Computed values

Task: estimate the r2SCAN+rVV10 result for the clean Ag(111) surface after uptake of 10.4 F atoms/nm² (cell area 0.86 nm²) (remark: a rebuilt layer, which a real surface needn't reach; from a provisional projection).
Answer: avg. ICOHP(Ag–Ag) of intact backbonds before modification (lifted surface Ag bound to 4 added F) -0.67 eV and ⟨ICOHP⟩ of intact backbonds to Ag after modification (lifted surface Ag bound to 4 added F) -0.17 eV